crystal & space group & case & functional & remark & net magnetic moment [μB/atom] \\
\hline
SrFeB & P4/nmm & - & HSE & - & 0.43 \\
TaCo2Ni & I-4m2 & (100) slab, slab thickness = 9.0 Å & GGA-PBEsol & - & 0.37 \\
PdCrO4 & I41md & - & LDA & - & 0.31 \\
MnCoGe & P-62m & (10-10) slab, slab thickness = 5.3 Å & r²SCAN & - & 1.72 \\
Ba2LaRuS5O & I4mm & - & r²SCAN & not the ground state & 0.29 \\
Fe7GaAl4 & P-3m1 & (10-10) surface, 7.0 Å film & HSE & doubtful: the cells may differ in a second way, such as a distortion that only some of them made, so their differences needn't come from the stated change & 1.56 \\
Pt2Ni5 & C2/m & (001) slab, slab thickness = 17.0 Å & GGA-PBEsol & - & 0.59 \\
CoCu3Al4 & P4/mmm & (110) surface, 10.3 Å film & HSE & - & 0.14 \\
Ti4RhAg & - & thin film exposing the (110) face, approximately 8 Å thick, with Cu on the outermost Rh sites & r²SCAN & - & 0.37 \\
PrAlH6 & R-3m & (11-20) slab, slab thickness = 12.6 Å & GGA-PBEsol & - & 0.25 \\
Fe5Co3Pd2 & P4/mmm & (110) surface, 7.7 Å film & GGA-PBEsol & - & 1.99 \\
Cr8Co & I4/mmm & - & GGA-PBEsol & - & 0.25 \\
Ni7Cu3 & C2/m & (110) surface, 10.1 Å film & r²SCAN+rVV10 & - & 0.46 \\
CaFeSn3 & I4mm & - & GGA-PBEsol & - & 0.23 \\
MnAg3Se4 & I-42m & (100) slab, slab thickness = 11.7 Å & GGA-PBEsol & - & 0.26 \\
Cu2MoBr6 & R-3 & - & HSE06+D3(BJ) & - & 0.22 \\
perovskite GdVO3 & - & (100) slab, slab thickness = 8.4 Å & HSE & not the ground state & 1.80 \\
AgCo2NiF8 & - & thin film exposing the (010) face, ≈10-Å-thick layer with the outermost F substituted by H, indices in the ordered crystal's lattice basis & HSE & - & 0.61 \\
Mn3Ni2 & P4/mmm & - & HSE & - & 2.81 \\
SrFeOsO6 & P312 & - & HSE & doubtful & 0.00 \\
NaVF4 & P21/c & (001) slab, slab thickness = 7.3 Å & HSE & - & 0.33 \\
GdOCl & P4/nmm & (100) surface, 9.7 Å film & HSE03 & - & 2.33 \\
NbWCo6 & Pmm2 & - & GGA-PBEsol & - & 0.31 \\
AgCrP2S6 & P2/c & sheet, 2 layers & r²SCAN & not the ground state & 0.30 \\